Calculated properties

Task: estimate the HSE06 result for a regular Ge-Ge bond with added H near the interface of nitrided GeO2 on Ge(001) (1.1 Å into the Ge from interface 2) (remark: one site in one model; the passivant doesn't stay bonded at the defect; the defect moves or rebonds away from this site; not checked against measurements).
Answer: hydrogen binding energy (positive when bound, relative to the free atom) for a charge-conserving reaction at q = 0 1.90 eV

Q: What does rev-vdW-DF2//r2SCAN+rVV10 give for the reaction Ca* + 2 F* + 2 HNMe2(g) → Ca vacancy + Ca(NMe2)2(g) + 2 HF(g) at a top Ca atom (originally bonded to 7 F) on (111)-oriented CaF₂ surface (surface area of 1.52 nm² per cell) (remark: r2SCAN+rVV10 missed its lab check on which materials etch)?
A: The overall reaction energy per removed atom is 9.19 eV.

Task: estimate the r2SCAN on r2SCAN+rVV10 geometries result for the Fe_Ti–V_O defect complex at the 180° (110) domain wall in tetragonal PbTiO₃ (a, b clamped (SrTiO₃), charge +1, sites (0.5, 0.5, 0.5) and (0.5, 0.5, 0) of the non-polar high-symmetry parent cell, one defect per 91 Å² of wall area) (remark: not checked against measurements; the wall slides freely from some places; uncorrected for its images' field, which can attract the wall).
Answer: binding energy of the defect to the domain wall, positive for attraction 0.186 eV

Q: What does rev-vdW-DF2 give for the TS for O penetration into the Ni/Si-terminated NiSi(010) surface (axes b < a < c, the most weakly bound atom of an adsorbed layer of 5.2 O atoms/nm² (3 per cell), with the others left on the surface, between its most stable site up to 2.15 Å deep and that 2.15 to 4.3 Å deep) (remark: a whole plane shifted sideways, so it may depend on the slab's size; the saddle leads to a state with a displaced host atom)?
A: The greatest distance moved by a host atom under the combined influence of the cell's O atoms is 1.12 angstrom and the host deformation energy E_def (per cell, all O atoms combined) is 3.47 eV.

Task: estimate the rev-vdW-DF2 result for the band of the antisymmetric Si-O stretch of O bonded to two Si (the higher in wavenumber of 2 such; one mode per cell) at the reacting site after the step O-H* + O-Si(nPr)Cl2* → (O)2Si(nPr)Cl* + HCl (earlier: Si(nPr)Cl3 binds at O-H and loses Cl as HCl) on OH-terminated amorphous SiO₂ (4.1 OH nm⁻²) (in-plane cell area of 1.5 nm²) (remark: not checked against measurements; one small patch, and a learned potential made the glass; the product may have lower forms).
Answer: infrared intensity I_⊥ (per cell, field perpendicular to the surface plane) 210 km/mol

Task: estimate the LAK on r2SCAN geometries result for an O atom (bonded to 4 In; 2.79 Å from the defect) at an O vacancy (charge +2; the missing O was bonded to 2 In and 1 Ga; nearest metals In at 2.5 Å, Ga at 2.6 Å, In at 2.6 Å, In at 3.2 Å and In at 3.5 Å) in amorphous In-Ga-Zn oxide (In:Ga:Zn = 4:1:1) (remark: such values missed their lab check; a learned potential made the glass).
Answer: oxygen-17 quadrupolar coupling C_Q -2.08 MHz

Q: What does r2SCAN give for the hafnium–germanium complex (Hf(La)–Ge(La)) in A-type La₂O₃ (charge state +2) (remark: such values missed their lab check, which had only other elements)?
A: The initial-state La 3d core-level shift (CLS) in binding energy vs. pristine bulk, mean over 2 atoms 3.2 Å from the defect centre is 0.50 eV.

Q: What does B3LYP-D4/C-PCM give for the third intermediate in the aqueous cleavage of the Si-N bond of Si(NH2)2-NH in the ring Si(NH2)2NH(SiH2NH)3 (a cluster model of silicon nitride) by water (3 further explicit waters, in pure water, associative path; at this point: adduct)?
A: The length of the Si–N bond to the leaving group is 2.071 angstrom, the Si–O bond distance (new bond) is 1.611 angstrom and the ∠(new ligand–central atom–leaving group) is 92 degrees.

Q: What does DD-r2SCAN give for a magnesium atom occupying a germanium lattice site (Mg(Ge)) in α-quartz GeO₂ (P3₁21, No. 152) (net spin moment: 0 μB for charge 0, 1 μB for charge -1, metastable defect configuration for charge -1) (remark: it has rearranged away from the named sites; one vibration describes it poorly; such values missed their lab check)?
A: The Huang–Rhys factor S for relaxation in charge state 0 from the geometry of charge state -1 is 96, the effective phonon energy at charge 0, 0/-1 configuration coordinate is 26 meV, the effective phonon energy at charge -1, 0/-1 configuration coordinate is 29 meV and the free-to-bound emission linewidth at 0 K (hole capture in charge state -1) is 0.59 eV.

Q: What does HISS give for a Ge vacancy near the interface of pseudomorphic Si₀.₅Ge₀.₅ on Si(001) (3.5 Å deep in Si₀.₅Ge₀.₅, measured from interface 1) (remark: one site in one model; shallow levels aren't counted; a nearby site is lower; a lower state of another sort isn't counted)?
A: The energetically favoured charge state with E_F at the top of the Si₀.₅Ge₀.₅ valence band is 0.00 e and the lowest-energy charge state with the Fermi level at the Si₀.₅Ge₀.₅ CBM is -2 e.

Q: What does HSE06 give for a silicon atom occupying an indium lattice site (Si(In)) in Al3 In1 P4 (P4̄3m, No. 215) (atomically ordered alloy)?
A: The minimum Si–P interatomic distance in charge state +1 is 2.29 angstrom and the Si off-site displacement, q = +1 is 0.02 angstrom.

Q: What does LAK on r2SCAN geometries give for an O atom (bonded to 4 Zn at 1.99 to 2.06 Å) in amorphous InZnO_x (In/Zn = 1/5) (pristine, quenched model 6) (remark: such values missed their lab check; a learned potential made the glass)?
A: The oxygen-17 quadrupolar coupling C_Q is -3.13 MHz.

Task: estimate the r2SCAN result for Si migration along the Σ9 (114)[11̄0] symmetric tilt GB of bcc W (remark: this method missed its lab check; may depend on the cell's width).
Answer: Si interstitial/interstitialcy migration energy, [221̄] direction 4.44 eV

Q: What does HSE06 ΔSCF on r2SCAN+rVV10 geometries give for a surface Ga atom (bonded to 4 O, and to 2 O of the adsorbate; 1.9 Å below the adsorbate-free surface's top heavy atom) beside the adsorbed product of the step OH* + CF3COOH → O2CCF3* + H2O on hydroxylated β-Ga₂O₃(010) at a terminal OH coverage of 5.8 nm⁻² and a bridging OH coverage of 5.8 nm⁻² (θ = 0.73 nm⁻²) (remark: its lab check passed, but had no case like this; the product may have lower forms)?
A: The ΔBE(Ga 2p3/2) vs. the substrate peak is 0.27 eV.

Q: What does optB88-vdW on rev-vdW-DF2 geometries give for an ordered monolayer of C6H6O (R-OH → RO* + ½ H2, R = phenyl) on bare Cu(100) (3.94 molecules per nm², 2 per cell) (remark: this kind of calculation missed its lab check; such changes were mostly too negative; noisy by about 0.05 eV)?
A: The Φ_coated − Φ_uncoated is -0.50 eV.

Q: What does rev-vdW-DF2//r2SCAN+rVV10 give for SiH₂Cl₂/GaAs(110)-(OH,H) with one OH on every top Ga and one H on every top As (adsorbed without dissociation, 0.74/nm²) (remark: not checked against measurements; the surface is metastable, as it has a lower form; at best metastable, as a reacted form is lower in r2SCAN+rVV10)?
A: The ΔE_ads (negative means binding) is -0.58 eV.